| Formula | Symmetry | Theory | Remark | Result | measured |
|---|---|---|---|---|---|
| Zn6ScY | P4/mmm | r2SCAN meta-GGA | metallic, and in good metals electrons carry most of the heat | Wiedemann–Franz electronic thermal conductivity at 300 K 43 W/(m K); K/μ 2.21; longitudinal sound velocity 4.52 km s⁻¹; transverse sound velocity 2.40 km s⁻¹; mean acoustic wave velocity 2.68 km s⁻¹; Θ_D 313 K; minimum phonon thermal conductivity 0.79 W/(m K) | - |
| Sc4SbS2 | Cmcm | r2SCAN meta-GGA | metallic, and in good metals electrons carry most of the heat | κ_e at 300 K (Wiedemann–Franz, PBEsol+SOC) 10 W/(m K); K/μ 1.92; longitudinal sound velocity 6.04 km s⁻¹; transverse sound velocity 3.35 km s⁻¹; mean acoustic wave velocity 3.73 km s⁻¹; Θ_D 406 K; minimum phonon thermal conductivity 0.95 W/(m K) | - |
| In3AuCa3Ge2 | P-62m | r2SCAN meta-GGA | metallic, and in good metals electrons carry most of the heat | Wiedemann–Franz electronic thermal conductivity at 300 K 31 W/(m K); K/μ 1.43; longitudinal sound velocity 4.24 km s⁻¹; transverse sound velocity 2.55 km s⁻¹; mean acoustic wave velocity 2.82 km s⁻¹; Θ_D 293 K; minimum phonon thermal conductivity 0.63 W/(m K) | - |
| CuZr4Hf | P4/mmm | r2SCAN meta-GGA | metallic, and in good metals electrons carry most of the heat | Wiedemann–Franz electronic thermal conductivity at 300 K 10 W/(m K); K/μ 2.45; longitudinal sound velocity 4.44 km s⁻¹; transverse sound velocity 2.28 km s⁻¹; mean acoustic wave velocity 2.56 km s⁻¹; Θ_D 275 K; minimum phonon thermal conductivity 0.66 W/(m K) | - |
| Zn3Ni2Y | P6/mmm | r2SCAN meta-GGA | metallic, and in good metals electrons carry most of the heat | Wiedemann–Franz electronic thermal conductivity at 300 K 57 W/(m K); K/μ 2.18; longitudinal sound velocity 5.10 km s⁻¹; transverse sound velocity 2.72 km s⁻¹; mean acoustic wave velocity 3.04 km s⁻¹; Θ_D 366 K; minimum phonon thermal conductivity 0.96 W/(m K) | - |
| Ba2NiOsO6 | Fm-3m | r2SCAN+U | metallic, and in good metals electrons carry most of the heat | electronic thermal conductivity at 300 K from the Wiedemann–Franz law (PBEsol) 10 W/(m K); K/μ 2.17; longitudinal sound velocity 5.46 km s⁻¹; transverse sound velocity 2.92 km s⁻¹; mean acoustic wave velocity 3.26 km s⁻¹; Θ_D 413 K; minimum phonon thermal conductivity 1.1 W/(m K) | - |
| Mg2TaPt3 | P4/mmm | r2SCAN meta-GGA | metallic, and in good metals electrons carry most of the heat | Wiedemann–Franz electronic thermal conductivity at 300 K 72 W/(m K); K/μ 2.05; longitudinal sound velocity 4.31 km s⁻¹; transverse sound velocity 2.34 km s⁻¹; mean acoustic wave velocity 2.61 km s⁻¹; Θ_D 310 K; minimum phonon thermal conductivity 0.80 W/(m K) | - |
| NiCaCN | P4/nmm | r2SCAN meta-GGA | metallic, and in good metals electrons carry most of the heat | Wiedemann–Franz electronic thermal conductivity at 300 K 16 W/(m K); K/μ 2.00; longitudinal sound velocity 7.41 km s⁻¹; transverse sound velocity 4.06 km s⁻¹; mean acoustic wave velocity 4.53 km s⁻¹; Θ_D 606 K; minimum phonon thermal conductivity 1.7 W/(m K) | - |
| Sr4Bi3 | I-43d | r2SCAN+rVV10 | metallic, and in good metals electrons carry most of the heat | κ_e at 300 K (Wiedemann–Franz, r2SCAN) 4.2 W/(m K); K/μ 2.01; longitudinal sound velocity 2.96 km s⁻¹; transverse sound velocity 1.62 km s⁻¹; mean acoustic wave velocity 1.80 km s⁻¹; Θ_D 161 K; minimum phonon thermal conductivity 0.31 W/(m K) | - |
| CaPtIn5 | P4/mmm | r2SCAN meta-GGA | metallic, and in good metals electrons carry most of the heat | Wiedemann–Franz electronic thermal conductivity at 300 K 51 W/(m K); K/μ 2.30; longitudinal sound velocity 3.48 km s⁻¹; transverse sound velocity 1.83 km s⁻¹; mean acoustic wave velocity 2.04 km s⁻¹; Θ_D 212 K; minimum phonon thermal conductivity 0.48 W/(m K) | - |
| InNi2Y2 | Cmmm | r2SCAN meta-GGA | metallic, and in good metals electrons carry most of the heat | Wiedemann–Franz electronic thermal conductivity at 300 K 41 W/(m K); K/μ 2.13; longitudinal sound velocity 4.51 km s⁻¹; transverse sound velocity 2.42 km s⁻¹; mean acoustic wave velocity 2.71 km s⁻¹; Θ_D 295 K; minimum phonon thermal conductivity 0.70 W/(m K) | - |
| trititanium aluminide | Pmmn | r2SCAN meta-GGA | metallic, and in good metals electrons carry most of the heat | Wiedemann–Franz electronic thermal conductivity at 300 K 9.6 W/(m K); K/μ 1.58; longitudinal sound velocity 6.87 km s⁻¹; transverse sound velocity 4.02 km s⁻¹; mean acoustic wave velocity 4.46 km s⁻¹; Θ_D 520 K; minimum phonon thermal conductivity 1.3 W/(m K) | Ti0.75Al0.25 (alloy, α2): Debye temperature 495 K (calorimetric, low-temperature calorimetry) |
| Al3CoTa2 | R-3m | r2SCAN meta-GGA | metallic, and in good metals electrons carry most of the heat | Wiedemann–Franz electronic thermal conductivity at 300 K 18 W/(m K); K/μ 1.37; longitudinal sound velocity 6.11 km s⁻¹; transverse sound velocity 3.72 km s⁻¹; mean acoustic wave velocity 4.11 km s⁻¹; Θ_D 500 K; minimum phonon thermal conductivity 1.3 W/(m K) | - |
| GdRh2B2C | I4/mmm | r2SCAN meta-GGA | metallic, and in good metals electrons carry most of the heat | electronic thermal conductivity at 300 K from the Wiedemann–Franz law (PBEsol) 41 W/(m K); K/μ 3.59; longitudinal sound velocity 5.71 km s⁻¹; transverse sound velocity 2.57 km s⁻¹; mean acoustic wave velocity 2.90 km s⁻¹; Θ_D 374 K; minimum phonon thermal conductivity 1.1 W/(m K) | - |
| LaRhBN | P4/nmm | r2SCAN meta-GGA | metallic, and in good metals electrons carry most of the heat | Wiedemann–Franz electronic thermal conductivity at 300 K 41 W/(m K); K/μ 2.38; longitudinal sound velocity 5.87 km s⁻¹; transverse sound velocity 3.05 km s⁻¹; mean acoustic wave velocity 3.41 km s⁻¹; Θ_D 420 K; minimum phonon thermal conductivity 1.1 W/(m K) | - |
| Mo2Ho2C3 | C2/m | r2SCAN meta-GGA | metallic, and in good metals electrons carry most of the heat | Wiedemann–Franz electronic thermal conductivity at 300 K 11 W/(m K); K/μ 1.98; longitudinal sound velocity 5.62 km s⁻¹; transverse sound velocity 3.09 km s⁻¹; mean acoustic wave velocity 3.44 km s⁻¹; Θ_D 419 K; minimum phonon thermal conductivity 1.1 W/(m K) | - |
| MoNbZr | Imma | r2SCAN meta-GGA | metallic, and in good metals electrons carry most of the heat | Wiedemann–Franz electronic thermal conductivity at 300 K 30 W/(m K); K/μ 3.25; longitudinal sound velocity 5.43 km s⁻¹; transverse sound velocity 2.53 km s⁻¹; mean acoustic wave velocity 2.85 km s⁻¹; Θ_D 317 K; minimum phonon thermal conductivity 0.82 W/(m K) | - |
| SnAgLu | P63mc | r2SCAN meta-GGA | metallic, and in good metals electrons carry most of the heat | Wiedemann–Franz electronic thermal conductivity at 300 K 28 W/(m K); K/μ 1.84; longitudinal sound velocity 3.79 km s⁻¹; transverse sound velocity 2.13 km s⁻¹; mean acoustic wave velocity 2.37 km s⁻¹; Θ_D 249 K; minimum phonon thermal conductivity 0.56 W/(m K) | - |
| In4As3S | I-42m | r2SCAN+rVV10 | metallic, and in good metals electrons carry most of the heat | κ_e at 300 K (Wiedemann–Franz, r2SCAN) 16 W/(m K); K/μ 4.37; longitudinal sound velocity 3.65 km s⁻¹; transverse sound velocity 1.53 km s⁻¹; mean acoustic wave velocity 1.73 km s⁻¹; Θ_D 168 K; minimum phonon thermal conductivity 0.40 W/(m K) | - |
| Zr3YN4 | Cmmm | r2SCAN meta-GGA | metallic, and in good metals electrons carry most of the heat | Wiedemann–Franz electronic thermal conductivity at 300 K 41 W/(m K); K/μ 1.50; longitudinal sound velocity 8.09 km s⁻¹; transverse sound velocity 4.81 km s⁻¹; mean acoustic wave velocity 5.32 km s⁻¹; Θ_D 681 K; minimum phonon thermal conductivity 1.8 W/(m K) | - |
| Hf4BN3 | Pm-3m | r2SCAN meta-GGA | metallic, and in good metals electrons carry most of the heat | Wiedemann–Franz electronic thermal conductivity at 300 K 35 W/(m K); K/μ 1.41; longitudinal sound velocity 6.10 km s⁻¹; transverse sound velocity 3.68 km s⁻¹; mean acoustic wave velocity 4.07 km s⁻¹; Θ_D 528 K; minimum phonon thermal conductivity 1.4 W/(m K) | - |
| TiTe4 | P4/mcc | r2SCAN+rVV10 | metallic, and in good metals electrons carry most of the heat | κ_e at 300 K (Wiedemann–Franz, r2SCAN) 7.6 W/(m K); K/μ 1.45; longitudinal sound velocity 3.21 km s⁻¹; transverse sound velocity 1.93 km s⁻¹; mean acoustic wave velocity 2.13 km s⁻¹; Θ_D 206 K; minimum phonon thermal conductivity 0.41 W/(m K) | - |
| CuV3 | Cmmm | r2SCAN meta-GGA | metallic, and in good metals electrons carry most of the heat | Wiedemann–Franz electronic thermal conductivity at 300 K 28 W/(m K); K/μ 3.11; longitudinal sound velocity 6.13 km s⁻¹; transverse sound velocity 2.91 km s⁻¹; mean acoustic wave velocity 3.27 km s⁻¹; Θ_D 417 K; minimum phonon thermal conductivity 1.2 W/(m K) | - |
| Ru2CaP2 | I4/mmm | r2SCAN meta-GGA | metallic, and in good metals electrons carry most of the heat | Wiedemann–Franz electronic thermal conductivity at 300 K 38 W/(m K); K/μ 1.27; longitudinal sound velocity 5.84 km s⁻¹; transverse sound velocity 3.62 km s⁻¹; mean acoustic wave velocity 3.99 km s⁻¹; Θ_D 470 K; minimum phonon thermal conductivity 1.1 W/(m K) | - |
| Ti3VC4 | Cmmm | r2SCAN meta-GGA | metallic, and in good metals electrons carry most of the heat | Wiedemann–Franz electronic thermal conductivity at 300 K 30 W/(m K); K/μ 1.34; longitudinal sound velocity 10.4 km s⁻¹; transverse sound velocity 6.34 km s⁻¹; mean acoustic wave velocity 7.01 km s⁻¹; Θ_D 975 K; minimum phonon thermal conductivity 2.8 W/(m K) | - |
| MgHf2Sn | P4/mmm | r2SCAN meta-GGA | metallic, and in good metals electrons carry most of the heat | Wiedemann–Franz electronic thermal conductivity at 300 K 33 W/(m K); K/μ 1.75; longitudinal sound velocity 4.18 km s⁻¹; transverse sound velocity 2.38 km s⁻¹; mean acoustic wave velocity 2.65 km s⁻¹; Θ_D 285 K; minimum phonon thermal conductivity 0.65 W/(m K) | - |
| Y2GeSi2 | Immm | r2SCAN meta-GGA | metallic, and in good metals electrons carry most of the heat | Wiedemann–Franz electronic thermal conductivity at 300 K 27 W/(m K); K/μ 1.48; longitudinal sound velocity 5.65 km s⁻¹; transverse sound velocity 3.37 km s⁻¹; mean acoustic wave velocity 3.73 km s⁻¹; Θ_D 404 K; minimum phonon thermal conductivity 0.91 W/(m K) | - |
| platinum digermanide | Pnnm | r2SCAN meta-GGA | metallic, and in good metals electrons carry most of the heat | Wiedemann–Franz electronic thermal conductivity at 300 K 27 W/(m K); K/μ 2.07; longitudinal sound velocity 4.44 km s⁻¹; transverse sound velocity 2.41 km s⁻¹; mean acoustic wave velocity 2.69 km s⁻¹; Θ_D 307 K; minimum phonon thermal conductivity 0.76 W/(m K) | - |
| C54 titanium digermanide | - | r2SCAN meta-GGA | metallic, and in good metals electrons carry most of the heat | Wiedemann–Franz electronic thermal conductivity at 300 K 52 W/(m K); K/μ 1.33; longitudinal sound velocity 6.01 km s⁻¹; transverse sound velocity 3.68 km s⁻¹; mean acoustic wave velocity 4.07 km s⁻¹; Θ_D 482 K; minimum phonon thermal conductivity 1.2 W/(m K) | - |
| ZnPtRhHf | I-4m2 | r2SCAN meta-GGA | metallic, and in good metals electrons carry most of the heat | Wiedemann–Franz electronic thermal conductivity at 300 K 83 W/(m K); K/μ 2.56; longitudinal sound velocity 4.60 km s⁻¹; transverse sound velocity 2.33 km s⁻¹; mean acoustic wave velocity 2.61 km s⁻¹; Θ_D 312 K; minimum phonon thermal conductivity 0.83 W/(m K) | - |
| Co2ZrSiB | I4mm | r2SCAN meta-GGA | metallic, and in good metals electrons carry most of the heat | Wiedemann–Franz electronic thermal conductivity at 300 K 40 W/(m K); K/μ 1.55; longitudinal sound velocity 7.63 km s⁻¹; transverse sound velocity 4.49 km s⁻¹; mean acoustic wave velocity 4.98 km s⁻¹; Θ_D 653 K; minimum phonon thermal conductivity 1.8 W/(m K) | - |
| GaMgYGe2 | P3m1 | r2SCAN meta-GGA | metallic, and in good metals electrons carry most of the heat | electronic thermal conductivity at 300 K from the Wiedemann–Franz law (PBEsol) 17 W/(m K); K/μ 1.50; longitudinal sound velocity 5.09 km s⁻¹; transverse sound velocity 3.03 km s⁻¹; mean acoustic wave velocity 3.35 km s⁻¹; Θ_D 357 K; minimum phonon thermal conductivity 0.80 W/(m K) | - |